Computed values

* Zn2Sc2Zr (I4/mmm), on the lattice of Mg2Sc2Zr: AM05 near-Fermi-level density of states (DOS, window half-width ≈ 0.2 eV) 1.024 states/eV per atom
* Sn4AuPdMg2Ba4 (Imm2): PET-OMat-S (machine-learned potential) E_f -0.6 eV atom⁻¹